SrTiO$_{3}$ (amorphous), reaction Sr-O + H2 → Sr-H + H-O of one molecule with one Sr-O bond, at one 2.47 Å bond picked for a low product, with the attacked Sr bonded to 8 O, and the leaving O to 1 Ti and 2 Sr at angles of 102° and 117° to the bond, with the molecule beside it, before it reacts | r2SCAN+rVV10 (remark: a learned potential made the glass; other bonds change too) | Bader charge on Sr at the site of attack 1.63 e | AIM charge on the departing oxygen atom -1.20 e | Bader charge on the attacking H atom of the molecule 0.02 e | partial charge (Bader) on the transferred H -0.06 e